Calculated properties

PBEsol run on tetragonal RuNiAl2 intermetallic (No. 123), (110) slab, 4.2 Å film finished: vacuum work function = 4.84 eV
PBEsol run on FeB4 (Pnnm), (010) surface, 10.5 Å film (remark: doubtful) finished: vacuum work function = 5.83 eV